[r²SCAN] LiPuO2(AsO4) (P-1): electron mass (at 3° from b) = 7.3 m_e, electron mass (at 10° from [10−1]) = 48 m_e
[r²SCAN] Mg₂In₈Al (P4/mmm, no. 123): unscreened plasma energy of free electrons = 7.62 eV, least unscreened plasma energy over polarisations = 7.12 eV, lowest plasmon = 11.47 eV, plasmonic quality −ε1/ε2 at 633 nm = 1.9, sunlight absorbed by an opaque piece = 13 %, daylight through a 10 nm film = 14 %
[HSE] K₃NaOsO₆ (R3̄c, no. 167): theoretical least direct gap = 2.65 eV, theoretical band gap with spin-orbit coupling = 2.53 eV, theoretical least direct gap with spin-orbit coupling = 2.56 eV
[r²SCAN] La₂PtCu₄Ga₃ (P4̄m2, no. 115): unscreened plasma energy of free electrons = 4.55 eV, least unscreened plasma energy over polarisations = 3.27 eV, lowest plasmon = 13.00 eV, plasmonic quality −ε1/ε2 at 633 nm = 0.52, sunlight absorbed by an opaque piece = 35 %, daylight through a 10 nm film = 33 %
[r²SCAN] MgRu₂Sn (Fm3̄m, no. 225): net moment = 0.14 μB/atom
[r²SCAN] MgPtSn (Pnma, no. 62): permittivity at 633 nm (ε1) = -3.7, permittivity at 633 nm (ε2) = 15
[r2SCAN + SOC] K₂AsS₃ (C2/m, no. 12): valence spin splitting = 0.00 meV, valence spin splitting coefficient α = 0.00 eV Å, conduction spin splitting = 0.00 meV, conduction spin splitting coefficient α = 0.00 eV Å
[r²SCAN] ZrPdPtAu (I-4m2): wavelength (dip in reflectance) = 540 nm, reflectance (dip in reflectance) = 50 %